Na4Ag2Br5Cl (Cmmm)
functional: hybrid DFT (HSE06)
remark: doubtful: it includes the strain energy of another functional's geometry
enthalpy of mixing ΔH_mix from the I4/mmm end members Na2AgCl3 and Na2AgBr3: 8.722 meV/atom